Computed values

r²SCAN run on vacant Si site near the boundary between SiO2 and a Si(111) substrate, depth 4.9 Å in Si (interface 1), site coordinated by 4 Si (remark: one site in one model; a nearby site is lower; a lower state of another sort isn't counted; the same calculation in HSE06 missed its lab check) finished: transition level above valence band of Si (0/-1) = 0.60 eV